We ran r2SCAN meta-GGA on interstitial sulfur diffusion in quartz (SiO<sub>2</sub>) (P3<sub>2</sub>21) (path: the lowest for long-range travel along one line, charge -2) (remark: a rival form or path lies close; not checked against measurements) and found that its lowest principal value of the migration dipole tensor, P<sub>saddle</sub> − ⟨P<sub>ground</sub>⟩ with the ground state averaged over its orientations (positive when it dilates the lattice) is -2.5 eV, its middle eigenvalue of ΔP = P<sub>saddle</sub> − ⟨P<sub>ground</sub> state⟩, with ⟨ ⟩ the average over orientations (positive for lattice expansion) is 2.3 eV and its largest principal value of the saddle-point elastic dipole tensor relative to the orientationally averaged ground-state dipole tensor (positive for lattice expansion) is 2.5 eV. When interstitial calcium diffusion in AlN (path: the lowest for long-range travel within one plane, charge +2) is calculated with DFT (PBEsol) (remark: not checked against measurements), the lowest principal value of the migration dipole tensor, P<sub>saddle</sub> − ⟨P<sub>ground</sub>⟩ with the ground state averaged over its orientations (positive when it dilates the lattice) is -6.5 eV, the middle eigenvalue of ΔP = P<sub>saddle</sub> − ⟨P<sub>ground</sub> state⟩, with ⟨ ⟩ the average over orientations (positive for lattice expansion) is -6.2 eV and the largest principal value of the saddle-point elastic dipole tensor relative to the orientationally averaged ground-state dipole tensor (positive for lattice expansion) is 7.3 eV. We ran DFT (PBEsol) on interstitial iron diffusion in 4H-SiC (path: the lowest for long-range travel within one plane, charge 0) (remark: a rival form or path lies close; the supercell may bias an open shell's anisotropy; not checked against measurements) and found that its lowest principal value of the migration dipole tensor, P<sub>saddle</sub> − ⟨P<sub>ground</sub>⟩ with the ground state averaged over its orientations (positive when it dilates the lattice) is -2.8 eV, its middle eigenvalue of ΔP = P<sub>saddle</sub> − ⟨P<sub>ground</sub> state⟩, with ⟨ ⟩ the average over orientations (positive for lattice expansion) is 7.3 eV and its largest principal value of the saddle-point elastic dipole tensor relative to the orientationally averaged ground-state dipole tensor (positive for lattice expansion) is 15.7 eV. When interstitial fluorine diffusion in C (Fd-3m) (path: the lowest for long-range travel, charge +1) is calculated with r2SCAN meta-GGA (remark: a change of spin could lower the barrier; this method missed its lab check), the lowest principal value of the migration dipole tensor, P<sub>saddle</sub> − ⟨P<sub>ground</sub>⟩ with the ground state averaged over its orientations (positive when it dilates the lattice) is -17.0 eV, the middle eigenvalue of ΔP = P<sub>saddle</sub> − ⟨P<sub>ground</sub> state⟩, with ⟨ ⟩ the average over orientations (positive for lattice expansion) is 12.0 eV and the largest principal value of the saddle-point elastic dipole tensor relative to the orientationally averaged ground-state dipole tensor (positive for lattice expansion) is 18.9 eV. When interstitial lanthanum diffusion in GaAs (path: the lowest for long-range travel, charge +3) is calculated with DFT (PBEsol) (remark: the same calculation in r2SCAN missed its lab check), the lowest principal value of the migration dipole tensor, P<sub>saddle</sub> − ⟨P<sub>ground</sub>⟩ with the ground state averaged over its orientations (positive when it dilates the lattice) is -4.0 eV, the middle eigenvalue of ΔP = P<sub>saddle</sub> − ⟨P<sub>ground</sub> state⟩, with ⟨ ⟩ the average over orientations (positive for lattice expansion) is 4.5 eV and the largest principal value of the saddle-point elastic dipole tensor relative to the orientationally averaged ground-state dipole tensor (positive for lattice expansion) is 4.8 eV. We ran DFT (PBEsol) on interstitial nitrogen diffusion in β-Ga<sub>2</sub>O<sub>3</sub> (path: the lowest for long-range travel along one line, charge +3) (remark: a rival form or path lies close; not checked against measurements) and found that its lowest principal value of the migration dipole tensor, P<sub>saddle</sub> − ⟨P<sub>ground</sub>⟩ with the ground state averaged over its orientations (positive when it dilates the lattice) is -3.2 eV, its middle eigenvalue of ΔP = P<sub>saddle</sub> − ⟨P<sub>ground</sub> state⟩, with ⟨ ⟩ the average over orientations (positive for lattice expansion) is -2.4 eV and its largest principal value of the saddle-point elastic dipole tensor relative to the orientationally averaged ground-state dipole tensor (positive for lattice expansion) is 6.0 eV. When interstitial hydrogen diffusion in corundum (Al<sub>2</sub>O<sub>3</sub>) (path: the lowest for long-range travel, charge -1) is calculated with DFT (PBEsol) (remark: not checked against measurements), the lowest principal value of the migration dipole tensor, P<sub>saddle</sub> − ⟨P<sub>ground</sub>⟩ with the ground state averaged over its orientations (positive when it dilates the lattice) is -7.2 eV, the middle eigenvalue of ΔP = P<sub>saddle</sub> − ⟨P<sub>ground</sub> state⟩, with ⟨ ⟩ the average over orientations (positive for lattice expansion) is 7.8 eV and the largest principal value of the saddle-point elastic dipole tensor relative to the orientationally averaged ground-state dipole tensor (positive for lattice expansion) is 9.7 eV. We ran RPBE on Mn migration by the vacancy mechanism in Nb (Im-3m) (path: the lowest for long-range travel, on Nb's site, paired with a vacancy of Nb) (remark: an unconfirmed saddle; the same calculation in PBEsol missed its lab check) and found that its lowest principal value of the migration dipole tensor, P<sub>saddle</sub> − ⟨P<sub>ground</sub>⟩ with the ground state averaged over its orientations (positive when it dilates the lattice) is 1.0 eV, its middle eigenvalue of ΔP = P<sub>saddle</sub> − ⟨P<sub>ground</sub> state⟩, with ⟨ ⟩ the average over orientations (positive for lattice expansion) is 8.2 eV and its largest principal value of the saddle-point elastic dipole tensor relative to the orientationally averaged ground-state dipole tensor (positive for lattice expansion) is 8.2 eV. When interstitial nickel diffusion in A-type La<sub>2</sub>O<sub>3</sub> (path: the lowest for long-range travel within one plane, charge 0) is calculated with DFT (PBEsol) (remark: not checked against measurements), the lowest principal value of the migration dipole tensor, P<sub>saddle</sub> − ⟨P<sub>ground</sub>⟩ with the ground state averaged over its orientations (positive when it dilates the lattice) is -8.6 eV, the middle eigenvalue of ΔP = P<sub>saddle</sub> − ⟨P<sub>ground</sub> state⟩, with ⟨ ⟩ the average over orientations (positive for lattice expansion) is -7.1 eV and the largest principal value of the saddle-point elastic dipole tensor relative to the orientationally averaged ground-state dipole tensor (positive for lattice expansion) is 1.7 eV. We ran RPBE on titanium-vacancy-assisted migration of titanium-site tungsten in TiN (path: the lowest for long-range travel) (remark: a rival form or path lies close; not checked against measurements) and found that its lowest principal value of the migration dipole tensor, P<sub>saddle</sub> − ⟨P<sub>ground</sub>⟩ with the ground state averaged over its orientations (positive when it dilates the lattice) is 5.0 eV, its middle eigenvalue of ΔP = P<sub>saddle</sub> − ⟨P<sub>ground</sub> state⟩, with ⟨ ⟩ the average over orientations (positive for lattice expansion) is 8.9 eV and its largest principal value of the saddle-point elastic dipole tensor relative to the orientationally averaged ground-state dipole tensor (positive for lattice expansion) is 29.1 eV. We ran HSE06 hybrid DFT on zirconium-vacancy-assisted migration of zirconium-site titanium in m-ZrO<sub>2</sub> (path: the lowest for long-range travel along one line, charge -4) (remark: a rival form or path lies close; not checked against measurements) and found that its lowest principal value of the migration dipole tensor, P<sub>saddle</sub> − ⟨P<sub>ground</sub>⟩ with the ground state averaged over its orientations (positive when it dilates the lattice) is -4.4 eV, its middle eigenvalue of ΔP = P<sub>saddle</sub> − ⟨P<sub>ground</sub> state⟩, with ⟨ ⟩ the average over orientations (positive for lattice expansion) is 5.4 eV and its largest principal value of the saddle-point elastic dipole tensor relative to the orientationally averaged ground-state dipole tensor (positive for lattice expansion) is 11.2 eV. When interstitial calcium diffusion in GaN (path: the lowest for long-range travel within one plane, charge +2) is calculated with DFT (PBEsol) (remark: not checked against measurements), the lowest principal value of the migration dipole tensor, P<sub>saddle</sub> − ⟨P<sub>ground</sub>⟩ with the ground state averaged over its orientations (positive when it dilates the lattice) is -6.1 eV, the middle eigenvalue of ΔP = P<sub>saddle</sub> − ⟨P<sub>ground</sub> state⟩, with ⟨ ⟩ the average over orientations (positive for lattice expansion) is -5.9 eV and the largest principal value of the saddle-point elastic dipole tensor relative to the orientationally averaged ground-state dipole tensor (positive for lattice expansion) is 18.9 eV. We ran RPBE on iridium-vacancy-assisted migration of iridium-site palladium in Ir (path: the lowest for long-range travel) (remark: the same calculation in PBEsol missed its lab check) and found that its lowest principal value of the migration dipole tensor, P<sub>saddle</sub> − ⟨P<sub>ground</sub>⟩ with the ground state averaged over its orientations (positive when it dilates the lattice) is -1.4 eV, its middle eigenvalue of ΔP = P<sub>saddle</sub> − ⟨P<sub>ground</sub> state⟩, with ⟨ ⟩ the average over orientations (positive for lattice expansion) is 5.5 eV and its largest principal value of the saddle-point elastic dipole tensor relative to the orientationally averaged ground-state dipole tensor (positive for lattice expansion) is 18.7 eV. We ran HSE06 hybrid DFT on interstitial ruthenium diffusion in o-HfO<sub>2</sub> (Pca2<sub>1</sub>) (path: the lowest for long-range travel along one line, charge +2) (remark: a rival form or path lies close; a doubtful electronic state; not checked against measurements) and found that its lowest principal value of the migration dipole tensor, P<sub>saddle</sub> − ⟨P<sub>ground</sub>⟩ with the ground state averaged over its orientations (positive when it dilates the lattice) is -17.4 eV, its middle eigenvalue of ΔP = P<sub>saddle</sub> − ⟨P<sub>ground</sub> state⟩, with ⟨ ⟩ the average over orientations (positive for lattice expansion) is 6.0 eV and its largest principal value of the saddle-point elastic dipole tensor relative to the orientationally averaged ground-state dipole tensor (positive for lattice expansion) is 25.1 eV. When interstitial sulfur diffusion in Si (path: the lowest for long-range travel, charge 0) is calculated with DFT (PBEsol) (remark: the same calculation in r2SCAN missed its lab check), the lowest principal value of the migration dipole tensor, P<sub>saddle</sub> − ⟨P<sub>ground</sub>⟩ with the ground state averaged over its orientations (positive when it dilates the lattice) is -9.0 eV, the middle eigenvalue of ΔP = P<sub>saddle</sub> − ⟨P<sub>ground</sub> state⟩, with ⟨ ⟩ the average over orientations (positive for lattice expansion) is -3.0 eV and the largest principal value of the saddle-point elastic dipole tensor relative to the orientationally averaged ground-state dipole tensor (positive for lattice expansion) is 10.2 eV. When B migration by the interstitial mechanism in Si2N2O (Cmc21) (path: the lowest for long-range travel within one plane, charge -1) is calculated with r2SCAN meta-GGA (remark: not checked against measurements), the lowest principal value of the migration dipole tensor, P<sub>saddle</sub> − ⟨P<sub>ground</sub>⟩ with the ground state averaged over its orientations (positive when it dilates the lattice) is -8.5 eV, the middle eigenvalue of ΔP = P<sub>saddle</sub> − ⟨P<sub>ground</sub> state⟩, with ⟨ ⟩ the average over orientations (positive for lattice expansion) is -5.7 eV and the largest principal value of the saddle-point elastic dipole tensor relative to the orientationally averaged ground-state dipole tensor (positive for lattice expansion) is 6.8 eV.